First-principles data

r²SCAN+rVV10 gives hexagonal TlVCl3 (P6_3/mmc, no. 194) a volumetric mass density of 5.00 g/cm3, a ΔE vs. competing phases of -26 meV atom⁻¹ and an E_coh per atom of 3.82 eV atom⁻¹. G0W0 from r²SCAN (with r²SCAN's spin-orbit coupling added) predicts that cubic CdSc2Se4 (Fd-3m, no. 227) has a calculated E_g^dir (G0W0+SOC) of 1.71 eV and a calculated G₀W₀+SOC gap difference E_g(direct) − E_g(fundamental) of 0.00 eV. DFT (PBEsol) predicts that orthorhombic Ta3AlC (Cmcm, no. 63) has a net magnetization of 0.00 Bohr magnetons per atom. HSE06 hybrid DFT gives BiNb3O9 (P21/m) a net magnetization of 0.00 Bohr magnetons per atom. r²SCAN+U gives triclinic Cs3PbCu4(SO4)8 (P1, no. 1) (remark: the magnetic order is undecided) a maximum local magnetic moment of 1.01 μ_B, a magnetization of 0.05 T and an energetic preference for ferromagnetism over the lowest-lying alternative ordering of -7 meV per magnetic atom. r2SCAN meta-GGA gives orthorhombic In5As3S3 (Pmm2, no. 25) a heat of formation of -0.52 eV atom⁻¹. an optimally tuned hybrid (PBE-based, with a spin-orbit correction) gives BaAg2O2 (I41/amd) a calculated smallest vertical gap minus fundamental gap at the optimally tuned hybrid level of 0.00 eV. r2SCAN meta-GGA predicts that a monoclinic Zn8Ta15WN32(001) slab (Cm, no. 8) has a surface energy per unit area of 1.45 J m⁻². r2SCAN meta-GGA gives rhombohedral Pd3CuGa4 (R3, no. 146) a heat of formation of -0.52 eV atom⁻¹. In experiments on MgO (fcc, Fm-3m), the formation enthalpy is -143.84 kcal/mol (298 K). r2SCAN meta-GGA predicts that cubic MgO (Pm-3m, no. 221) has a heat of formation of -2.16 eV atom⁻¹. r2SCAN meta-GGA predicts that LiRhGe (P4/nmm) has a bulk modulus B_0 of 63 GPa. HSE06 hybrid DFT predicts that orthorhombic Ca2HfO4 (Pbca, no. 61) has a calculated E_g of 6.09 eV. HSE06 hybrid DFT predicts that LiLaSe2 (P21/c) has a calculated E_g of 2.20 eV. r2SCAN meta-GGA gives monoclinic ScMoO4 (C2/m, no. 12) a V/N of 11.5 Å3/atom. r²SCAN+rVV10 predicts that orthorhombic ZnP (Pbca, no. 61) has a bulk modulus B_0 of 89 GPa. r²SCAN+rVV10 gives tetragonal Ba6As3O2 (I4/mmm, no. 139) a Wulff shape elongation of 1, a Wulff shape flatness of 1.276, a Wulff area fraction of the main facet family of 52 %, a weighted surface energy of the Wulff shape of 0.51 J m⁻², an E_form (5 nm NP) of -1.713 eV atom⁻¹ and a sphericity Ψ of the equilibrium particle shape of 0.88. r2SCAN meta-GGA predicts that a monoclinic NbP2(20-1) slab (C2/m, no. 12) has a WF of 5.08 eV. r2SCAN meta-GGA predicts that CuGeAsTe (R3m) has a heat of formation of -0.05 eV atom⁻¹. HSE06 hybrid DFT gives tetragonal CrGeSbO6 (P4_2nm, no. 102) a calculated E_g of 3.85 eV. r2SCAN meta-GGA gives a tetragonal Ta4MoC4(001) slab (I4/m, no. 87) a surface energy per unit area of 2.05 J m⁻². G0W0 from r²SCAN (with r²SCAN's spin-orbit coupling added) gives alpha-Y2Si2O7 (P-1, no. 2) a calculated E_g^dir (G0W0+SOC) of 7.78 eV and a calculated G₀W₀+SOC gap difference E_g(direct) − E_g(fundamental) of 0.16 eV. r2SCAN meta-GGA predicts that an alpha′-Ag3In(111) slab (Pm-3m, no. 221) has a surface energy per unit area of 0.74 J m⁻². the study of a defect (r²SCAN+rVV10, against HSE06's band edges, with one trapped carrier's self-interaction removed) predicts that the sodium interstitial in tetragonal Rb2US4 (I4/mmm, no. 139) has a formation energy of the defect with the Fermi level at mid-gap, under growth conditions that favour it of 0.47 eV and an interstitial formation energy at mid-gap (elemental reference) of -1.73 eV. r2SCAN meta-GGA predicts that a trigonal V2Ru3Be(10-13) slab (P-3m1, no. 164) has a surface energy per unit area of 3.23 J m⁻².